Simulation summary

gaseous WHCl4, name: tetrachlorohydridotungsten / binary-encounter-Bethe (BEB) theory on Hartree-Fock orbitals with an ωB97M-V threshold (remark: not checked against measurements; Hartree-Fock's electronic state may differ from DFT's) / Maxwellian electron-impact ionization rate coefficient at T_e = 2 eV 2.8e-16 m³/s / Maxwellian electron-impact ionization rate coefficient at T_e = 3 eV 2.6e-15 m³/s / Maxwellian electron-impact ionization rate coefficient at T_e = 5 eV 1.9e-14 m³/s / Maxwellian electron-impact ionization rate coefficient at T_e = 10 eV 1.1e-13 m³/s
gaseous ZnCl(NMe2), name: chloro(dimethylamido)zinc / binary-encounter-Bethe (BEB) theory on Hartree-Fock orbitals with an ωB97M-V threshold (remark: not checked against measurements) / Maxwellian electron-impact ionization rate coefficient at T_e = 2 eV 4.5e-16 m³/s / Maxwellian electron-impact ionization rate coefficient at T_e = 3 eV 3.1e-15 m³/s / Maxwellian electron-impact ionization rate coefficient at T_e = 5 eV 1.8e-14 m³/s / Maxwellian electron-impact ionization rate coefficient at T_e = 10 eV 9.2e-14 m³/s